First-principles data

interstitial-type In defect near the boundary of non-crystalline HfO2 on non-crystalline InGaZn4O7, within amorphous HfO2, 0.4 Å off interface 1, attached to 4 O in charge state q = +3, to 3 O in charge state q = +1
functional: DFT-HSE06
remark: one site in one model; includes a wider rearrangement of the stack; the defect moves or rebonds away from this site; not converged with the cell's size; its depth differs with its charge; this method missed its lab check
effective correlation energy U_eff at charge state +2: -1.41 eV

interstitial C atom close to the interface between SiO2 and 4H-SiC(1-100), bonded to 1 C + 2 Si at q = +2 and to 4 Si at q = -2, 4H-SiC, 6.2 Å from interface 2
functional: DFT-r2SCAN
remark: one site in one model; its depth differs with its charge; the same calculation in HSE06 missed its lab check
effective correlation energy U_eff at charge state 0: 0.88 eV

an Al vacancy near the interface of SiO2 on the polar faces of Al0.25Ga0.75N, 5.9 Å into the Al0.25Ga0.75N from interface 1, the metal face, (0001), of Al0.25Ga0.75N against SiO2, at a site bonded to 4 N
functional: DFT-r2SCAN
remark: one site in one model; the defect moves or rebonds away from this site; includes a wider rearrangement of the stack; not converged with the cell's size; an unsure charge correction; the same calculation in HSE06 missed its lab check
effective correlation energy U_eff at charge state +3: 0.85 eV

a Si vacancy near the interface of SiO2 on relaxed Si0.75Ge0.25(001), 7.9 Å into the Si0.75Ge0.25 from interface 1, at a site bonded to 1 Ge + 3 Si
functional: HISS
remark: one site in one model; the defect moves or rebonds away from this site; the same calculation in HSE06 missed its lab check
effective correlation energy U_eff at charge state 0: 0.30 eV
effective correlation energy U_eff at charge state -1: 0.47 eV

N_O defect near the interface between amorphous Al2O3 and the amorphous InGaZn4O7 beneath it, site in the amorphous InGaZn4O7 film, 6.4 Å off interface 1, bonds to 1 gallium, 1 indium and 2 zinc
functional: DFT-HSE06
remark: one site in one model; includes a wider rearrangement of the stack; not converged with the cell's size; this method missed its lab check
effective correlation energy U_eff at charge state +3: 0.02 eV
effective correlation energy U_eff at charge state +2: 0.27 eV

Fe_In defect near the interface between amorphous HfO2 and the amorphous In3GaZn2O8 beneath it, a-In3GaZn2O8 side, 0.7 Å from interface 2, site with 6 O nearest neighbors
functional: DFT-HSE06
remark: one site in one model; includes a wider rearrangement of the stack; not converged with the cell's size
effective correlation energy U_eff at charge state +1: 0.96 eV

interstitial hydrogen near the interface of a HfO2 layer on Ga-terminated GaAs(001), 0.1 Å into the amorphous HfO2 from interface 2, the lower cation-terminated (001) face of GaAs against HfO2, bonded to 1 O at charge +1, bonded to 1 Ga + 1 Hf at charge -1
functional: HISS
remark: one site in one model; the H stays a proton, with its electrons on the stack's own atoms; the same calculation in HSE06 missed its lab check
effective correlation energy U_eff at charge state 0: -0.97 eV

interstitial H near the interface of HfSiO4 on Si(001), 7.9 Å into the Si from interface 2, the lower (001) face of Si against HfSiO4, bonded to 2 Si at charge +1, bonded to 1 Si at charge -1
functional: DFT-r2SCAN
remark: one site in one model; the same calculation in HSE06 missed its lab check
effective correlation energy U_eff at charge state 0: 0.05 eV

interstitial H near the interface of pseudomorphic Ge on Si(001), Δz = 7.3 Å into Ge from interface 1, 2 Ge bonded in the +1 state, 1 Ge in the -1 state
functional: DFT-HSE06
remark: one site in one model; a charge may be bound only by the small cell; this method missed its lab check
effective correlation energy U_eff at charge state 0: -0.50 eV

germanium vacancy close to the interface between SiO2 and Si0.5Ge0.5(001) strained to the Si lattice constant, depth in Si0.5Ge0.5 = 6.4 Å relative to interface 1, first-shell neighbours 2×Ge, 2×Si
functional: HISS
remark: one site in one model; a nearby site is lower; a lower state of another sort isn't counted; the defect moves or rebonds away from this site; the same calculation in HSE06 missed its lab check
effective correlation energy U_eff at charge state -3: 0.33 eV

interstitial carbon near the interface between Si4O5N2 and Si(001), 0.7 Å into the Si from interface 2, bonded to 1 H + 3 Si at charge +2, bonded to 3 Si at charge -2
functional: DFT-r2SCAN
remark: one site in one model; includes a wider rearrangement of the stack; its rebonding leaves an atom further out short of a bond; the defect moves or rebonds away from this site; the same calculation in HSE06 missed its lab check
effective correlation energy U_eff at charge state 0: 1.04 eV

Si_Hf defect near the orthorhombic Hf0.5Zr0.5O2(100)/amorphous SiO2 interface, a-SiO2 side, 0.1 Å from interface 1, site with 6 O nearest neighbors
functional: DFT-r2SCAN
remark: one site in one model; includes a wider rearrangement of the stack; not converged with the cell's size; the same calculation in HSE06 missed its lab check
effective correlation energy U_eff at charge state -1: -0.97 eV

near-interfacial V_O center in the SiO2 (amorphous)/β-Ga2O3(010) stack, 3.7 Å into the β-Ga2O3 layer from interface 1, site with 3 gallium neighbours
functional: HISS
remark: one site in one model; the same calculation in HSE06 missed its lab check
effective correlation energy U_eff at charge state +1: -0.55 eV

P vacancy point defect near the junction of GaAs(001) and In0.5Ga0.5P lattice-coherent with it in the plane, depth in In0.5Ga0.5P = 6.3 Å relative to interface 1, first-shell neighbours 2×Ga, 2×In
functional: TASK
remark: one site in one model; the same calculation in HSE06 missed its lab check
effective correlation energy U_eff at charge state 0: 0.06 eV
effective correlation energy U_eff at charge state -1: 0.54 eV

self-trapped holes (a peroxide at charge +2) in amorphous In-Ga oxide (In:Ga = 1:5), around an O site at the top of the valence band, on atoms within a few Å, Ga neighbours originally at 1.77 and 1.78 Å
functional: HISS
remark: a learned potential made the glass; not checked against measurements, and a related check on crystals missed; a single hole may be bound too weakly; one site in one model
effective correlation energy U: -0.65 eV

near-interface interstitial H atom in the pseudomorphic Al0.25Ga0.75As-on-GaAs(001) stack, GaAs side of interface 1 at 0.1 Å, 1 As + 1 Ga bonded (q = +1) and 1 Ga bonded (q = -1)
functional: DFT-HSE06
remark: one site in one model; this method missed its lab check
effective correlation energy U_eff at charge state 0: -0.84 eV